- beta-Ca2SiO4 (P21/c): r2SCAN+U, at the ground state's structure estimated energy separation from the Ce³⁺ 5d state to the conduction band minimum 1.33 eV